Q: What does HSE06 on r²SCAN+rVV10 geometries give for a single HfSe₂ sheet placed on a single polar sheet of CuBiP₂Se₆ (√3×√3-on-1×1 heterostructure, rotation angle θ = 30°, misfit strain in the polar layer, which is polarized toward the HfSe₂ on its Cu-containing side) (remark: not checked against measurements)?
A: The calculated bandgap energy is 1.19 eV.

Task: estimate the r2SCAN meta-GGA result for an O atom (bonded to 1 In and 2 Zn; 3.95 Å from the defect) at two interstitial H from a split H2 (charge 0; as one H on metal and a hydroxyl; the metals nearest to either H are Zn at 1.7 Å, Zn at 1.8 Å, Ga at 2.3 Å, Zn at 2.5 Å and In at 2.7 Å) in amorphous In-Ga-Zn oxide (In:Ga:Zn = 1:3:6) (remark: not checked against measurements; a learned potential made the glass; with the core hole its sign may differ).
Answer: initial-state O 1s core-level shift (CLS) from the mean O binding energy in the defect-free film -0.06 eV and initial-state contribution to the O 1s binding energy shift, referenced to the same atom with no defect present 0.10 eV

Task: estimate the r2SCAN meta-GGA result for sulfur-site carbon neighboring sulfur-site chlorine (C_S–Cl_S) in molybdenite (molybdenum disulphide) (P6₃/mmc) (2H polytype, experimental lattice constants, charge state +1) (remark: such values missed their lab check, which had only other elements).
Answer: initial-state Mo 3d core-level shift (CLS) in binding energy vs. pristine bulk, mean over 3 atoms 1.8 Å from the defect centre 0.38 eV, initial-state S 2p core-level shift (CLS) in binding energy vs. pristine bulk, mean over 5 atoms 3.4 Å from the defect centre 0.30 eV and initial-state S 2p core-level shift (CLS) in binding energy vs. pristine bulk, mean over 6 atoms 3.7 Å from the defect centre 0.34 eV

Q: What does HSE06 hybrid DFT give for an ordinary Si-Si bond with one extra N, near the interface of Si₄O₅N₂ with Si(001) (0.1 Å deep in a-Si₄O₅N₂, measured from interface 2) (remark: one site in one model; this method missed its lab check)?
A: The A_iso(29Si) of the atom with the highest spin population, q = 0 is -345.2 MHz.

Q: What does BEEF-vdW on rev-vdW-DF2 geometries give for an ordered monolayer of the phosphonic acid C11H23O3P (R-PO(OH)2 → RPO3H* + H*, R = undec-10-enyl, H* on a surface anion) on bare anatase TiO2(101) (remark: not checked against measurements; a small difference, which magnifies errors)?
A: The ΔE per added molecule (2.58 → 3.45 molecules/nm², ΔE < 0 favorable) is -2.4 eV.

Task: estimate the rev-vdW-DF2 result for the band of the antisymmetric N-H stretch of NH2 bonded to Hf (3 modes per cell) at the reacting site before the step N-H* + N-Hf(NH2)3* → (N)2Hf(NH2)2* + NH3 (earlier: HfCl4 binds at N-H and loses Cl as HCl, then NH3 replaces the grafted group's Cl with NH2, releasing HCl (three times)) on β-Si3N4(0001) with 6.0 NH2 and 6.0 NH per nm² (1.5 nm² cell) (remark: not checked against measurements).
Answer: IR intensity per cell with the field normal to the surface 0.1 km/mol

Task: estimate the r²SCAN on HSE06 geometries result for carbon-site sulfur neighboring silicon-site vanadium in 4H-silicon carbide (P6₃mc) (4H polytype, charge +1, spin 1, on the quasi-cubic site of C and the quasi-cubic site of Si, about C3v symmetry, nucleus: V with 4 C at 1.98 to 2.48 Å and 1 S at 2.31 Å, part of the defect and with the most spin) (remark: not checked against measurements).
Answer: quadrupole coupling constant e²qQ/h for ⁵¹V -2.47 MHz

Q: What does ωB97M-V/C-PCM//B3LYP-D4 give for the aqueous cleavage of the Zr-O bond of Zr(OH)3-OSi(OH)3 (a cluster model of a silicate of Zr) by H2O2 (keeping its O-O bond) (3 further explicit waters, etchant at 1 mol/L, a path on which the metal first binds the new group) (remark: this method missed its lab check; includes the metal's uptake of water; the metal may hold too few waters; forms with a further bridge, which can be much lower, were left out)?
A: The reactant-complex free energy at 25 °C, referenced to the free reactants is -51.1 kJ/mol and the Gibbs free energy of TS3 (2 H transfers) relative to the separated reactants at 25 °C is -52.5 kJ/mol.

Q: What does CCSD(T)//ωB97X-D3(BJ) give for the vapor-phase abstraction reaction of SiH(CH₃)₃ with chlorine atoms producing SiH(CH₂)(CH₃)₂ and HCl (remark: the same calculation in ωB97M-V missed its lab check on activation energies; the saddle lies below the separated products)?
A: The doublet TS enthalpy relative to isolated reactants (T = 298 K) is -7.2 kJ/mol.

Task: estimate the r²SCAN+rVV10 on rev-vdW-DF2 geometries result for an ordered monolayer of the alcohol C10H5F17O (R-OH → RO* + ½ H2, R = 1H,1H,2H,2H-perfluorodecyl) on (100) face of bare copper (grafting density 3.16 molecules/nm², 1 per simulation cell) (remark: not checked against measurements).
Answer: reaction energy per molecule relative to the uncoated surface and gas-phase molecules (negative = favorable) -1.43 eV and work function Φ of the uncoated substrate 4.66 eV

Q: What does rev-vdW-DF2 give for monolayer PtS2 on a polar monolayer of CuGaP2Se6 (√3×√3 on 1×1 cells, rotated by 30°, the polar layer strained to fit, the polar layer's dipole away from PtS2, which lies on its side without the Cu) (remark: not checked against measurements; the polarity is only the starting one, as the polar layer doesn't keep both)?
A: The valence band edge referenced to the upper vacuum level is -5.525 eV and the conduction band edge E_c relative to the vacuum level on the upper side is -4.873 eV.

Task: estimate the r²SCAN+rVV10 result for a single silver atom on the (100) face of tantalum.
Answer: shortest distance to an Ta atom at the most stable adsorption site 2.90 Å, perpendicular height over the clean surface's highest atom, in the most favorable site 1.84 Å, q_Bader at the most stable adsorption site -0.61 e and abs(m_s) of the adatom from Hirshfeld partitioning, lowest-energy adsorption site 0.00 Bohr magnetons

Q: What does r²SCAN+rVV10 on rescaled r²SCAN geometries give for F bound to the C vacancy in hexagonal molybdenum monocarbide (P-6m2) (F coordinated by 6 Mo and 8 C) (remark: not checked against measurements)?
A: The binding energy E_b between the vacancy and the F interstitial (zero-point vibrations omitted, positive if binding is favourable) is 4.87 eV and the trapping energy of interstitial fluorine at the vacancy (positive if trapping is favourable, including r2SCAN zero-point energy) is 4.92 eV.

Q: What does PBEsol ΔSCF on r²SCAN+rVV10 geometries give for an O atom (bonded to C; O-C 1.14 Å) of intact adsorbed Ni(CO)4 on bare NiSi(010), in the setting Pnma, whose b is the shortest axis (coverage 0.89 per nm²) (remark: not checked against measurements; the thin slab distorts; the surface is metastable, as it has a lower form; partly dissociated, with a bond stretched by over 18%; at best metastable, as a reacted form is lower; a charge-transfer final state, so the main line may lie higher)?
A: The ΔBE(O 1s) vs. O bonded to C in Ni(CO)₄(g) (adsorbate-free surface work function Φ added) is -2.37 eV.

Task: estimate the rev-vdW-DF2 result for the dissociation of adsorbed SiH₄ into adsorbed SiH₃ and H on O-precovered Ru(10-15) (8.9 O atoms per nm²) (A = 1.35 nm²) (remark: this method missed its lab check on clean surfaces' barriers; the layer rearranges into a higher form than its reference, and a lower one may exist; the search may have missed a lower arrangement of the layer; the saddle is mainly another motion than the bond's breaking).
Answer: reverse activation barrier from the separately adsorbed products 0.99 eV and transition-state energy relative to the gas-phase reactant -1.06 eV

Q: What does r²SCAN+rVV10 give for a single Ta adatom on bare NiAl(110)?
A: The d_min(adatom–Ni) at the saddle point of the lowest-energy hopping path is 2.18 Å, the Δz from the clean surface's topmost atom, at the saddle point of the hop with the lowest activation energy is 1.65 Å, the Bader charge at the transition state of the lowest-barrier hop is 0.29 e and the abs(μ_spin) on the adatom (Hirshfeld, easiest-hop saddle) is 1.69 Bohr magnetons.

Q: What does RPBE//rev-vdW-DF2 give for Pt(111) with adsorbed cyclo-C(O)CH₂CH₂CCHCH₂CH₂CH (remark: the same calculation in rev-vdW-DF2 missed its lab check)?
A: The reaction energy to form it from the gases H₂O, CH₄ and H₂ is 10.72 eV.

Q: What does rev-vdW-DF2 give for SiHCl(ads) → SiH(ads) + Cl(ads) on C54-TiSi₂(131) (Si/Ti termination, a < b < c) (remark: this method missed its lab check; the saddle has no imaginary mode on a rigid slab)?
A: The intrinsic activation energy of the surface step, from the adsorbed reactant is 0.00 eV.

Task: estimate the r²SCAN on HSE06 geometries result for germanium-site copper (Cu_Ge) in rutile germania (P4₂/mnm) (charge 0, spin 3/2, about Cs symmetry, nucleus: Ge with 6 O at 1.82 to 1.97 Å, 2.95 Å from the atom with the most spin) (remark: the isotropic part lacks core polarization).
Answer: isotropic ⁷³Ge hyperfine constant 5.04 MHz and anisotropic ⁷³Ge hyperfine coupling constant b (A∥ = a + 2b) -0.09 MHz

Q: What does LC-ωPBE-D3(BJ)/SMD//B3LYP-D4 give for the aqueous cleavage of the Si-C bond of SiF3-CH2CH2SiH3 (a cluster model of SiC or SiCO) by F⁻ (3 further explicit waters, etchant at 1 mol/L, associative path) (remark: this method missed its lab check)?
A: The reactant-complex free energy at 25 °C, referenced to the free reactants is 32.1 kJ/mol, the Gibbs energy of the first transition state relative to the separated reactants (Si-F forms and Si-O forms, 25 °C) is 94.8 kJ/mol, the G(adduct intermediate) − G(separated reactants) at 25 °C is 27.1 kJ/mol, the ΔG(isolated reactants → transition state 2) for Si–C cleavage accompanied by H transfer at 25 °C is 126.9 kJ/mol and the Gibbs free energy of the product complex relative to the separated reactants at 25 °C is -98.8 kJ/mol.

Task: estimate the r2SCAN meta-GGA result for cubic indium(III) oxide (Ia-3) (bixbyite, sheared along [1-11] on (011) planes, other stresses held at zero) (remark: on a k-mesh that may miss the band edges).
Answer: calculated band gap at 0% shear strain 1.65 eV, calculated band gap at 1.4% shear strain 1.65 eV, calculated band gap at 3.5% shear strain 1.63 eV, calculated band gap at 7% shear strain 1.56 eV, calculated band gap at 10.5% shear strain 1.48 eV and calculated band gap at 14% shear strain 1.40 eV

Q: What does r²SCAN+rVV10 give for an antiparallel bilayer of GaSe-type AlSe on GaSe in AbbA CbbC stacking (anion positions in capital letters, lowest plane first, strained to remove the lattice mismatch) (remark: not checked against measurements)?
A: The VBM relative to the vacuum level above (at 0.18 of the way from Γ to K) is -5.748 eV, the fraction of the VBM state localized on layer 1 from the bottom is 60 %, the fraction of the VBM state localized on layer 2 from the bottom is 40 %, the E_CBM(M) − E_vac (top side) is -3.853 eV, the wavefunction weight on layer 1 from the bottom at the conduction band edge E_c is 17 % and the wavefunction weight on layer 2 from the bottom at the conduction band edge E_c is 83 %.

Q: What does PBEsol on r²SCAN geometries give for diffusion of interstitial titanium in cubic niobium monocarbide (Fm-3m) (remark: not checked against measurements; the ideal crystal is unstable in this method)?
A: The 3D migration barrier is 0.64 eV and the highest saddle-point energy along the Ti diffusion path relative to bulk Ti is 8.26 eV.

Q: What does r²SCAN+rVV10 give for a single Al adatom on Ir(111) under 3% of biaxial tension (remark: the program warned about an electronic state)?
A: The shortest distance to an Ir atom at the most stable adsorption site is 2.42 Å, the perpendicular height over the clean surface's highest atom, in the most favorable site is 1.70 Å, the q_Bader at the most stable adsorption site is 1.54 e, the abs(m_s) of the adatom from Hirshfeld partitioning, lowest-energy adsorption site is 0.00 Bohr magnetons and the E_hcp − E_fcc is -0.245 eV.